Simulation summary

* tetragonal ordered Cd0.2Hg0.8S in I-4m2: Stillinger-Weber (force field) lowest zone-center optical phonon frequency (negative if imaginary) 45.21 cm^-1
* monoclinic Mg2CdCl6 in C2/m: PBE+D3(BJ) lowest zone-center optical phonon frequency (negative if imaginary) 49.30 cm^-1, mean clamped-ion dielectric constant 3.079, isotropically averaged refractive index n(λ → ∞) 1.755